1. RhCr (R-3m, #166): vdW-DF3-opt2 (remark: not the ground state; doubtful) wavenumber of the lowest-lying optical phonon at the Brillouin zone centre (negative if imaginary) 127.9 1/cm
2. Zn2Pt2La (I4/mmm, #139): HSE06 calculated band gap E_g 0.0 eV